First-principles data

SevenNet-l3i5 (machine-learned potential) predicts that a neutral Zn vacancy (site 2 of 6) in Zn6S4SeTe (Cm) (36-atom cell, from the pure elements) has a defect formation enthalpy ΔH$_f$ of 1.80 eV. PET-OMat-S (machine-learned potential) gives a neutral La antisite on the Mg site in trigonal Au$_2$PdLa$_3$Mg$_3$ (P31m) (pure-element reservoirs, 54-atom supercell) a defect formation enthalpy ΔH$_f$ of 0.44 eV.